DFT results

| Formula | Space group | System | Method | Spin density integrated over the atom's Voronoi cell [electrons] |
|---|---|---|---|---|
| monoclinic hafnium dioxide | No. 14 | lutetium substitutional on hafnium neighboring a zirconium substitutional on hafnium, charge 0, spin 1/2, about C1 symmetry, nucleus: Hf with 7 O at 2.04 to 2.21 Å, 2.21 Å from the atom with the most spin | DD-PBE0 on HSE06 geometries | -0.012 |